PtSi₄C₄Sn (space group P3m1), +1% biaxial strain in the (11-20) plane; PET-OMat-S (machine-learned potential) (remark: without LO-TO splitting); highest zone-center phonon frequency: 852 cm-1
CaNb2O6 (space group C2/m), -1% biaxial strain in the (001) plane; DFT (PBEsol); energy relative to the unstrained cell: 1.835 meV/atom; mean in-plane stress, positive in tension: -2.149 GPa
Hg₆MgSe₅Te₂ (space group R3m), -0.8% biaxial strain in the (0001) plane; PET-OMAD-S+D3(BJ) (machine-learned potential); energy relative to the unstrained cell: 0.827 meV/atom; mean in-plane stress, positive in tension: -0.587 GPa
In₂Ba₃As₄ (space group C2/m); DFT (r2SCAN); volume: 31.7 Å³/atom
Mn2RhIn (space group F-43m), on the lattice of Mn2CoIn; r²SCAN+rVV10; computed band gap: 0.00 eV
Sr₂BaBPO₃ (space group P6₃mc); hybrid DFT (HSE06); computed band gap: 3.09 eV
PbZnAg₂S₄ (space group I4̄); SevenNet-0 (machine-learned potential) (remark: without LO-TO splitting); highest zone-center phonon frequency: 264 cm-1
In₅N₂As₃ (space group Imm2); hybrid DFT (HSE06); computed band gap: 0.00 eV